First-principles data

With r2SCAN, we obtain for TmLuCu2O2Se2 (space group P4mm) an electrons per atom (filled shells, Tm 5d) of 1.3, a band centre from the valence band top (filled shells, Tm 5d) of -4.67 eV, an electrons per atom (filled shells, Lu 5d) of 1.3, a band centre from the valence band top (filled shells, Lu 5d) of -4.62 eV, an electrons per atom (filled shells, Lu 4f) of 14 and a band centre from the valence band top (filled shells, Lu 4f) of -4.47 eV.
With HSE06, we obtain for sodium iron hydride (Na3FeH7) (space group No. 136) a calculated band gap of 3.88 eV.
Calculations on Fe3Ni intermetallic (space group No. 10) with r2SCAN with spin–orbit coupling yield a magnetic anisotropy constant of 1.16 MJ/m³, a magnetic anisotropy energy of 0.083 meV per magnetic atom, a magnetic anisotropy field of 1.3 T, a magnetic hardness parameter of 0.52, a bound on the energy product of 1052 kJ/m³ and a spin magnetisation of 2.30 T.
With r2SCAN+rVV10, we obtain for Y3Sb2As (space group No. 164) a band centre from the Fermi level (filled shells, As 4s) of -10.65 eV, an electrons per atom (filled shells, As 4p) of 4.0 and a band centre from the Fermi level (filled shells, As 4p) of -2.58 eV.
With r2SCAN+rVV10, we obtain for samarium uranium sulfide (Sm6US12) (space group No. 148) a formation energy of -2.16 eV/atom.
With r2SCAN+rVV10, we obtain for Rb3InOS2 (space group No. 12) a distance to the next valence band of 0.08 eV.
Calculations on RhPd5Sn2 intermetallic (space group No. 55) with r2SCAN yield an interband ε2 (3 eV) of 14 and an interband ε2 (5 eV) of 5.6.
Calculations on potassium bismuth titanium telluride (K3Bi2TiTe6) (space group No. 12) with r2SCAN+rVV10 yield a mean spins with what they induce (Ti) of 1 μB.
With r2SCAN+rVV10, we obtain for C18H13BrN2O (space group No. 2) an electron density of states mass of 4.6 m_e, an effective density of conduction states at 300 K of 2.4e+20 per cm³, a distance to the next conduction band of 0.02 eV, a hole mass of 5.6 m_e, a hole density of states mass of 3.9 m_e and an effective density of valence states at 300 K of 1.9e+20 per cm³.
With r2SCAN, we obtain for barium palladium tin germanide (BaPdSnGe2) (space group No. 107) an electrons per atom (filled shells, Sn 5p) of 2.8, a band centre from the Fermi level (filled shells, Sn 5p) of -3.02 eV, an electrons per atom (filled shells, Ge 4s) of 1.6, a band centre from the Fermi level (filled shells, Ge 4s) of -8.12 eV, an electrons per atom (filled shells, Ge 4p) of 2.9 and a band centre from the Fermi level (filled shells, Ge 4p) of -2.83 eV.
With r2SCAN, we obtain for NaMoSbO5 (space group No. 14) a mean Bader charge (Na) of 0.90 e, a mean Bader charge (Mo) of 2.71 e, a mean Bader charge (Sb) of 2.00 e and a mean Bader charge (O) of -1.12 e.
With r2SCAN, we obtain for manganese nickel silicide (MnNi5Si) (space group No. 123) an interband ε2 (0.5 eV) of 36, an interband ε2 (0.75 eV) of 29, an interband ε2 (1 eV) of 29, an interband ε2 (1.25 eV) of 32, an interband ε2 (1.5 eV) of 31 and an interband ε2 (2 eV) of 30.
With r2SCAN+rVV10, we obtain for KScGeBr6 (space group No. 163) a calculated least direct gap of 2.99 eV.
Calculations on rubidium potassium silver bromide (Rb3K4AgBr8) (space group No. 12) with r2SCAN+rVV10 yield a mean Bader charge (Rb) of 0.83 e, a mean Bader charge (K) of 0.84 e, a mean Bader charge (Ag) of 0.56 e and a mean Bader charge (Br) of -0.80 e.
With r2SCAN, we obtain for Ti4MoCo3 intermetallic (space group No. 123) a states at the Fermi level of 0.66 per eV per atom.
With r2SCAN, we obtain for IrPdZnSn intermetallic (space group No. 119) a resistivity times mean free path along worst axis of 17.8 ×10⁻¹⁶ Ω m².